First-principles data

## SiO2(101) surface (α-cristobalite) bearing 4.9 OH/nm² as single silanols, reaction O-H* + BCl3 → O-BCl2* + HCl (first ligand exchange), 1.63 nm² supercell
transition-state theory on RPBE//r2SCAN+rVV10 results
remark: r2SCAN+rVV10 missed its lab check on barriers; a lower path may exist; other bonds change too
log10 of the rate of crossing the barrier in s⁻¹ (from the gas at 1 Torr, per free site, 100 °C): -10.0
log10 of the rate of crossing the barrier in s⁻¹ (from the gas at 1 Torr, per free site, 200 °C): -7.9
log10 of the rate of crossing the barrier in s⁻¹ (from the gas at 1 Torr, per free site, 300 °C): -6.4
log10 of the rate of crossing the barrier in s⁻¹ (from the gas at 1 Torr, per free site, 400 °C): -5.4

## Si(100)-(2×1), with one H on each dimer atom, etch step H2O2(g) → H2O (near the surface, with no covalent bond to it) + O (on the site's own Si and its neighbour Si), with the surface's Si-Si (the named bond) parted (the first reaction of H2O2 near the Si-Si dimer bond of (*Si)2(*SiH)Si(OH)), 1.18 nm² cell
transition-state theory on HSE06-D3(BJ)//r2SCAN+rVV10 results
remark: r2SCAN+rVV10 missed its lab check on barriers; another bond may react more easily
log10 of the rate of crossing the barrier in s⁻¹ (from the gas at 1 Torr, per free site, 25 °C): -9.3
log10 of the rate of crossing the barrier in s⁻¹ (from the gas at 1 Torr, per free site, 250 °C): -4.7
log10 of the rate of crossing the barrier in s⁻¹ (from the gas at 1 Torr, per free site, 600 °C): -2.0
log10 of the rate constant of crossing the barrier in s⁻¹ (from the adsorbed state, 25 °C): -4.2
log10 of the rate constant of crossing the barrier in s⁻¹ (from the adsorbed state, 250 °C): 2.6
log10 of the rate constant of crossing the barrier in s⁻¹ (from the adsorbed state, 600 °C): 6.3